Simulation summary

According to r²SCAN+rVV10, the reaction Si-CH3 + HBr → Si-Br + CH4 of one molecule with one Si-CH3 bond in amorphous hydrogenated silicon carbonitride (a-SiCN:H) containing 39 at.% hydrogen (Si36N22C28H54 model) (single site chosen for a low-energy transition state: bond length 1.88 Å, Si under attack with 1 N and 3 C neighbors, departing C with 3 H and 1 Si neighbors and angles to the bond of 106°, 112° and 116°) (remark: this method missed its lab check on reaction energies; the glass is a bond-switching model) has a ΔG_rxn (25 °C, gas-phase byproduct, each gas at 1 bar) of -1.02 eV, a ΔG_rxn (400 °C, gas-phase byproduct, each gas at 1 bar) of -0.99 eV and a ΔG_rxn (900 °C, gas-phase byproduct, each gas at 1 bar) of -0.92 eV.
At the r²SCAN+rVV10 level, the reaction Si-O + NH3 → Si-NH2 + H-O of one molecule with one Si-O bond in porous organosilica glass (SiCOH) with Me/Si = 2/3 (simulation cell: Si27C18O45H54) (scissile bond of 1.64 Å chosen to give a low-energy transition structure, attacked Si center bearing 3 O and 1 C, departing O 2-fold coordinated by Si with a bond angle of 128°) (remark: this method missed its lab check on reaction energies; the glass is a bond-switching model) shows a reaction Gibbs energy at 25 °C and 1 bar partial pressure of each gas of 0.65 eV, a reaction Gibbs energy at 400 °C and 1 bar partial pressure of each gas of 1.24 eV and a reaction Gibbs energy at 900 °C and 1 bar partial pressure of each gas of 1.98 eV.
At the r²SCAN+rVV10 level, the reaction Si-H + CH3OH → Si-OCH3 + H2 of one molecule with one Si-H bond in hydrogenated amorphous silicon nitride (SiN:H) with 20% H (modelled as Si44N62H26) (at one 1.47 Å bond picked as typical, with the attacked Si bonded to H at 1.47, N at 1.69, N at 1.70 and N at 1.71 Å, and the leaving H to 1 Si) (remark: this method missed its lab check on reaction energies; the glass is a bond-switching model) shows a ΔG_rxn (25 °C, gas-phase byproduct, each gas at 1 bar) of -0.41 eV, a ΔG_rxn (400 °C, gas-phase byproduct, each gas at 1 bar) of -0.16 eV and a ΔG_rxn (900 °C, gas-phase byproduct, each gas at 1 bar) of 0.11 eV.
At the r²SCAN+rVV10 level, the reaction Si-O + H2O → Si-OH + H-O of one molecule with one Si-O bond in SiO2 glass of ordinary density modelled by the bond-switching method (breaking one 1.62 Å bond, chosen for its low saddle-point energy, between an attacked Si with 4 O ligands and a leaving O linking 2 Si at an angle of 122°) (remark: this method missed its lab check on reaction energies; the glass is a bond-switching model; the attacked bond doesn't fully break) shows a reaction Gibbs energy at 25 °C and 1 bar partial pressure of each gas of 0.50 eV, a reaction Gibbs energy at 400 °C and 1 bar partial pressure of each gas of 1.13 eV and a reaction Gibbs energy at 900 °C and 1 bar partial pressure of each gas of 1.93 eV.
According to r²SCAN+rVV10, the reaction Si-F + NH3 → Si-NH2 + HF of one molecule with one Si-F bond in fluorosilicate glass (SiOF) with 7% F (modelled as Si36F8O68) (at one 1.58 Å bond picked for a low transition state, with the attacked Si bonded to F at 1.58, O at 1.60, O at 1.61 and O at 1.62 Å, and the leaving F to Si at 1.58 Å, the 1st of 2 such) (remark: this method missed its lab check on reaction energies; the glass is a bond-switching model) has a ΔG_rxn (25 °C, gas-phase byproduct, each gas at 1 bar) of 0.69 eV, a ΔG_rxn (400 °C, gas-phase byproduct, each gas at 1 bar) of 0.69 eV and a ΔG_rxn (900 °C, gas-phase byproduct, each gas at 1 bar) of 0.66 eV.
According to r²SCAN+rVV10, the reaction Si-C + H2O → Si-OH + H-C of one molecule with one Si-C bond in Si28B24N54C8H10 model of amorphous SiBCN with 8 at.% hydrogen (at one 1.97 Å bond picked for a low product, with the attacked Si bonded to 3 N and 1 C, and the leaving C to 4 Si at angles of 94°, 115° and 116° to the bond) (remark: this method missed its lab check on reaction energies; the glass is a bond-switching model; other bonds change too; this glass's gap and easiest reactions may be those of defects; the molecule splits at another bond first) has a reaction Gibbs energy at 25 °C and 1 bar partial pressure of each gas of -0.98 eV, a reaction Gibbs energy at 400 °C and 1 bar partial pressure of each gas of -0.32 eV and a reaction Gibbs energy at 900 °C and 1 bar partial pressure of each gas of 0.53 eV.
At the r²SCAN+rVV10 level, the reaction Si-N + HBr → Si-Br + H-N of one molecule with one Si-N bond in a-Si2N2O (for one typical Si–N bond of length 1.76 Å, Si bound to 1 O and 3 N, departing N bound to 3 Si, Si–N–Si angles of 134° and 139° to this bond) (remark: this method missed its lab check on reaction energies; a learned potential made the glass; the molecule splits at another bond first) shows a reaction Gibbs energy at 25 °C and 1 bar partial pressure of each gas of 2.62 eV, a reaction Gibbs energy at 400 °C and 1 bar partial pressure of each gas of 3.25 eV and a reaction Gibbs energy at 900 °C and 1 bar partial pressure of each gas of 4.05 eV.
At the r²SCAN+rVV10 level, the reaction Si-O + NH3 → Si-NH2 + H-O of one molecule with one Si-O bond in Si32C16O48H32 model of organosilicate glass (SiCOH) in which one bridge in four is CH2 (for one representative 1.64 Å Si–O bond, attacked Si coordinated by 2 O and 2 C, leaving O by 2 Si, Si–O–Si angle 131°) (remark: this method missed its lab check on reaction energies; the glass is a bond-switching model; other bonds change too) shows a reaction Gibbs energy at 25 °C and 1 bar partial pressure of each gas of 2.00 eV, a reaction Gibbs energy at 400 °C and 1 bar partial pressure of each gas of 2.64 eV and a reaction Gibbs energy at 900 °C and 1 bar partial pressure of each gas of 3.43 eV.
According to r²SCAN+rVV10, the reaction P=O + HF → P(F)-OH of one molecule with one P=O bond in phosphosilicate glass with one P to eight Si (modelled as Si32P4O74) (at one 1.46 Å bond picked as typical, with the attacked P bonded to 4 O, and the double bond's O to 1 P) (remark: this method missed its lab check on reaction energies; the glass is a bond-switching model) has a reaction Gibbs energy at 25 °C and 1 bar partial pressure of each gas of 0.43 eV, a reaction Gibbs energy at 400 °C and 1 bar partial pressure of each gas of 1.02 eV and a reaction Gibbs energy at 900 °C and 1 bar partial pressure of each gas of 1.78 eV.
According to r²SCAN+rVV10, the reaction Si-CH3 + H2O → Si-OH + CH4 of one molecule with one Si-CH3 bond in methyl-terminated OSG (SiCOH) with Me/Si = 1.0 (Si22C22O33H66 cell) (single site chosen for a low-energy transition state: bond length 1.84 Å, Si under attack with 3 O and 1 C neighbors, departing C with 3 H and 1 Si neighbors and angles to the bond of 111°, 111° and 112°) (remark: this method missed its lab check on reaction energies; the glass is a bond-switching model) has a ΔG_rxn (25 °C, gas-phase byproduct, each gas at 1 bar) of -1.22 eV, a ΔG_rxn (400 °C, gas-phase byproduct, each gas at 1 bar) of -1.15 eV and a ΔG_rxn (900 °C, gas-phase byproduct, each gas at 1 bar) of -1.04 eV.
According to r²SCAN+rVV10, the reaction Si-N + HF → Si-F + H-N of one molecule with one Si-N bond in a-Si3N4 (a single typical 1.74 Å bond between the attacked Si (bound to 4 N) and the leaving N (bound to 3 Si, angles to the bond 93° and 145°)) (remark: this method missed its lab check on reaction energies; a learned potential made the glass; the molecule splits at another bond first; the attacked bond doesn't fully break) has a reaction Gibbs energy at 25 °C and 1 bar partial pressure of each gas of 0.59 eV, a reaction Gibbs energy at 400 °C and 1 bar partial pressure of each gas of 1.20 eV and a reaction Gibbs energy at 900 °C and 1 bar partial pressure of each gas of 2.00 eV.
At the r²SCAN+rVV10 level, the reaction Si-CH3 + NH3 → Si-NH2 + CH4 of one molecule with one Si-CH3 bond in amorphous carbon-doped silicon oxide (SiCOH) with a methyl/Si molar ratio of one third (represented by Si30C10O55H30) (scission of a representative 1.83 Å bond, with 3 O and 1 C around the attacked silicon and 3 H and 1 Si around the leaving carbon, whose other bonds lie 110°, 111° and 111° from it) (remark: this method missed its lab check on reaction energies; the glass is a bond-switching model) shows a ΔG_rxn (25 °C, gas-phase byproduct, each gas at 1 bar) of -0.65 eV, a ΔG_rxn (400 °C, gas-phase byproduct, each gas at 1 bar) of -0.64 eV and a ΔG_rxn (900 °C, gas-phase byproduct, each gas at 1 bar) of -0.62 eV.
At the r²SCAN+rVV10 level, the reaction Si-O + H2O → Si-OH + H-O of one molecule with one Si-O bond in a-Y2Si2O7 (at one typical 1.64 Å bond of the attacked SiO4 unit, leaving O shared by 1 Si and 2 Y, its other bonds at 97° and 124° to this one) (remark: this method missed its lab check on reaction energies; a learned potential made the glass; other bonds change too; the search is unsure in glasses with a metal) shows a reaction Gibbs energy at 25 °C and 1 bar partial pressure of each gas of 0.92 eV, a reaction Gibbs energy at 400 °C and 1 bar partial pressure of each gas of 1.59 eV and a reaction Gibbs energy at 900 °C and 1 bar partial pressure of each gas of 2.45 eV.
At the r²SCAN+rVV10 level, the reaction Si-N + NH3 → Si-NH2 + H-N of one molecule with one Si-N bond in Si40O40N18C10H14 model of amorphous SiOCN with 11 at.% hydrogen (one representative 1.73 Å bond forming Si–N–Si angles of 116° and 118°, with 2 O, 1 N and 1 C ligands on the attacked Si and 3 Si on the leaving N) (remark: this method missed its lab check on reaction energies; the glass is a bond-switching model; the attacked bond doesn't fully break) shows a reaction Gibbs energy at 25 °C and 1 bar partial pressure of each gas of 2.28 eV, a reaction Gibbs energy at 400 °C and 1 bar partial pressure of each gas of 2.93 eV and a reaction Gibbs energy at 900 °C and 1 bar partial pressure of each gas of 3.75 eV.
According to r²SCAN+rVV10, the reaction La-O + H2O → La-OH + H-O of one molecule with one La-O bond in a-La2Si2O7 (single 2.16 Å bond picked for low TS energy, attacked La 6-fold coordinated by O, leaving O 3-fold coordinated by La with its other bonds at 127° and 138° to this one) (remark: this method missed its lab check on reaction energies; a learned potential made the glass; other bonds change too; the search is unsure in glasses with a metal; the attacked bond doesn't fully break) has a reaction Gibbs energy at 25 °C and 1 bar partial pressure of each gas of -0.54 eV, a reaction Gibbs energy at 400 °C and 1 bar partial pressure of each gas of 0.07 eV and a reaction Gibbs energy at 900 °C and 1 bar partial pressure of each gas of 0.83 eV.
According to r²SCAN+rVV10, the reaction P-O + NH3 → P-NH2 + H-O of one molecule with one P-O bond in BPSG (Si28B6P4O75 model, Si:B:P = 14:3:2) (at one 1.58 Å bond picked for a low transition state and for a low product, with the attacked P bonded to 4 O, and the leaving O to 1 P and 1 Si at an angle of 122° to the bond) (remark: this method missed its lab check on reaction energies; the glass is a bond-switching model; other bonds change too) has a reaction Gibbs energy at 25 °C and 1 bar partial pressure of each gas of -0.14 eV, a reaction Gibbs energy at 400 °C and 1 bar partial pressure of each gas of 0.46 eV and a reaction Gibbs energy at 900 °C and 1 bar partial pressure of each gas of 1.21 eV.
At the r²SCAN+rVV10 level, the reaction Si-O + HF → Si-F + H-O of one molecule with one Si-O bond in BSG (Si30B8O72, B:Si = 4:15) (attack on Si bonded to 4 O, cleaving one typical 1.63 Å bond to O that bridges 2 Si at 124°) (remark: this method missed its lab check on reaction energies; the glass is a bond-switching model) shows a reaction Gibbs energy at 25 °C and 1 bar partial pressure of each gas of 0.36 eV, a reaction Gibbs energy at 400 °C and 1 bar partial pressure of each gas of 0.90 eV and a reaction Gibbs energy at 900 °C and 1 bar partial pressure of each gas of 1.58 eV.
According to r²SCAN+rVV10, the reaction Mg-O + H2O → Mg-OH + H-O of one molecule with one Mg-O bond in a-MgAl2O4 (at one 2.14 Å bond picked for a low product, with the attacked Mg bonded to 5 O, and the leaving O to 2 Al and 2 Mg at angles of 106°, 116° and 130° to the bond) (remark: this method missed its lab check on reaction energies; a learned potential made the glass; other bonds change too; the search is unsure in glasses with a metal; includes a lasting rearrangement of the glass) has a reaction Gibbs energy at 25 °C and 1 bar partial pressure of each gas of -0.41 eV, a reaction Gibbs energy at 400 °C and 1 bar partial pressure of each gas of 0.23 eV and a reaction Gibbs energy at 900 °C and 1 bar partial pressure of each gas of 1.04 eV.
At the r²SCAN+rVV10 level, the reaction Zn-O + H2O → Zn-OH + H-O of one molecule with one Zn-O bond in amorphous Zn2SiO4 (at one 1.9 Å bond picked as typical, with the attacked Zn bonded to 4 O, and the leaving O to 1 Si and 2 Zn at angles of 113° and 119° to the bond) (remark: this method missed its lab check on reaction energies; a learned potential made the glass; other bonds change too; the search is unsure in glasses with a metal; the attacked bond doesn't fully break; includes a lasting rearrangement of the glass) shows a reaction Gibbs energy at 25 °C and 1 bar partial pressure of each gas of 1.20 eV, a reaction Gibbs energy at 400 °C and 1 bar partial pressure of each gas of 1.83 eV and a reaction Gibbs energy at 900 °C and 1 bar partial pressure of each gas of 2.64 eV.
At the r²SCAN+rVV10 level, the reaction Si-N + H2O → Si-OH + H-N of one molecule with one Si-N bond in Si-rich a-SiN:H with 13 at.% H (Si52N56H16 model) (at one 1.81 Å bond picked for a low product, with the attacked Si bonded to 1 H, 2 N and 1 Si, and the leaving N to 3 Si at angles of 107° and 133° to the bond) (remark: this method missed its lab check on reaction energies; the glass is a bond-switching model; includes a lasting rearrangement of the glass) shows a reaction Gibbs energy at 25 °C and 1 bar partial pressure of each gas of -0.75 eV, a reaction Gibbs energy at 400 °C and 1 bar partial pressure of each gas of -0.16 eV and a reaction Gibbs energy at 900 °C and 1 bar partial pressure of each gas of 0.58 eV.
At the r²SCAN+rVV10 level, the reaction Si-Si + NH3 → Si-NH2 + H-Si of one molecule with one Si-Si bond in a-SiC:H (42 at.% H, Si40C44H60) (for cleavage of one typical 2.21 Å bond between the Si under attack (bound to 1 H, 2 C, 1 Si) and the departing Si (bound to 3 C, 1 Si, at 88°, 100° and 115° to that bond)) (remark: this method missed its lab check on reaction energies; the glass is a bond-switching model; other bonds change too; the attacked bond doesn't fully break) shows a reaction Gibbs energy at 25 °C and 1 bar partial pressure of each gas of 1.59 eV, a reaction Gibbs energy at 400 °C and 1 bar partial pressure of each gas of 2.20 eV and a reaction Gibbs energy at 900 °C and 1 bar partial pressure of each gas of 2.97 eV.
At the r²SCAN+rVV10 level, the reaction Si-H + HF → Si-F + H2 of one molecule with one Si-H bond in amorphous hydrogenated silicon carbonitride (a-SiCN:H) containing 21 at.% hydrogen (Si46N32C26H28 model) (cleavage of one 1.48 Å bond chosen for a low-lying product, between an attacked Si bonded to 1 H and 3 N and a leaving H bonded to 1 Si) (remark: this method missed its lab check on reaction energies; the glass is a bond-switching model; this glass's gap and easiest reactions may be those of defects) shows a ΔG_rxn (25 °C, gas-phase byproduct, each gas at 1 bar) of -1.62 eV, a ΔG_rxn (400 °C, gas-phase byproduct, each gas at 1 bar) of -1.54 eV and a ΔG_rxn (900 °C, gas-phase byproduct, each gas at 1 bar) of -1.46 eV.
At the r²SCAN+rVV10 level, the reaction Ti-O + H2O → Ti-OH + H-O of one molecule with one Ti-O bond in a-TiO2 (one site picked for a low-lying product, d(Ti–O) = 1.82 Å, ∠Ti–O–Ti = 146°, attacked Ti bound to 5 O, leaving O to 2 Ti) (remark: this method missed its lab check on reaction energies; a learned potential made the glass; other bonds change too; the search is unsure in glasses with a metal; the attacked bond doesn't fully break) shows a reaction Gibbs energy at 25 °C and 1 bar partial pressure of each gas of -0.30 eV, a reaction Gibbs energy at 400 °C and 1 bar partial pressure of each gas of 0.37 eV and a reaction Gibbs energy at 900 °C and 1 bar partial pressure of each gas of 1.24 eV.
At the r²SCAN+rVV10 level, the reaction Zr-O + H2O → Zr-OH + H-O of one molecule with one Zr-O bond in a-Zr2Al2O7 (single 2.23 Å bond picked for low TS energy, attacked Zr 7-fold coordinated by O, leaving O 3-fold coordinated by Zr with its other bonds at 87° and 146° to this one) (remark: this method missed its lab check on reaction energies; a learned potential made the glass; other bonds change too; the search is unsure in glasses with a metal; the molecule falls apart with no barrier) shows a reaction Gibbs energy at 25 °C and 1 bar partial pressure of each gas of -0.37 eV, a reaction Gibbs energy at 400 °C and 1 bar partial pressure of each gas of 0.31 eV and a reaction Gibbs energy at 900 °C and 1 bar partial pressure of each gas of 1.20 eV.